Computed values

the (11-22)[1-100] symmetric tilt grain boundary in hcp Ru by DFT-r2SCAN -> nearest-neighbor Ru-Ru distance (shortest) 2.50 angstrom
ruthenium aluminide (RuAl) (No. 221), constant hydrostatic P = −2 GPa, tension ∥ [100], other σ_ij relaxed, σ and ε referenced to the state under P alone by DFT-r2SCAN -> minimum Ru–Ru distance at maximum stress among atoms that are neighbors in the unstrained crystal 2.86 angstrom, max. Ru-Ru interatomic distance at max. stress (zero-strain neighbor list) 3.48 angstrom, minimum Al–Al distance at maximum stress among atoms that are neighbors in the unstrained crystal 2.86 angstrom, max. Al-Al interatomic distance at max. stress (zero-strain neighbor list) 3.48 angstrom, shortest interatomic distance d(Ru–Al) at the highest stress for pairs that were neighbours before straining 2.67 angstrom, longest Ru-Al distance at maximum stress among pairs that are neighbours in the undeformed lattice 2.67 angstrom